DFT results

crystal  space group  case  functional  remark  principal component of A(¹⁴N) with the smallest absolute value [MHz]  intermediate-magnitude principal value of the ¹⁴N hyperfine tensor [MHz]  largest-magnitude principal value of the ¹⁴N hyperfine tensor [MHz]  core spin-polarisation contribution to the ¹⁴N Fermi contact term [MHz]
wurtzite GaN  P6$_3$mc  Be$_{\mathrm{Ga}}$-As$_{\mathrm{N}}$ associate, charge 0, spin 1/2, about Cs symmetry, nucleus: N with 1 Be at 1.73 Å and 3 Ga at 1.95 to 1.97 Å, 2.99 Å from the atom with the most spin, mean of 2 alike  hybrid DFT (HSE06)  -  8.26  8.27  19.4  -3.62
wurtzite AlN  -  H$_{\mathrm{i}}$-Ge$_{\mathrm{Al}}$ associate, charge -1, spin 1/2, about Cs symmetry, nucleus: N with 3 Al at 1.84 Å, 2.3 Å from the atom with the most spin  hybrid DFT (HSE06)  this charge is never the stable one  66.8  66.8  88.7  -6.12
theta-Al$_2$O$_3$  -  V$_{\mathrm{Al}}$-N$_{\mathrm{O}}$ associate, charge -1, spin 1/2, on the Al site with 4 O at a mean 1.77 Å and the O site with 3 Al at a mean 1.79 Å, about C1 symmetry, nucleus: N with 1 O at 1.35 Å and 2 Al at 1.89 to 2.02 Å, part of the defect and with the most spin  hybrid DFT (HSE06)  this charge is never the stable one  -8.41  -9.60  84.0  -30.4
β-Si$_3$N$_4$  -  point defect Rh$_{\mathrm{Si}}$, charge 0, spin 1/2, about Cs symmetry, nucleus: N with 2 Si at 1.69 to 1.71 Å and 1 Rh at 1.95 Å, 1.95 Å from the atom with the most spin, mean of 2 alike  hybrid DFT (HSE06)  -  0.11  2.59  17.9  -4.27
c-BN  -  H$_{\mathrm{i}}$-S$_{\mathrm{N}}$ associate, charge +1, spin 1/2, about Cs symmetry, nucleus: N with 1 H at 1.03 Å and 3 B at 1.53 to 1.54 Å, 2.37 Å from the atom with the most spin  hybrid DFT (HSE06)  this charge is never the stable one  41.6  41.6  74.1  -10.3
hexagonal La2O3  P-3m1  N on O's site next to Si on La's site, charge +1, spin 1/2, on the O site with 6 La at a mean 2.73 Å, about Cs symmetry, nucleus: N with 5 La at 2.41 to 2.75 Å, part of the defect and with the most spin  hybrid DFT (HSE06)  this charge is never the stable one  -19.8  -20.1  91.1  -38.8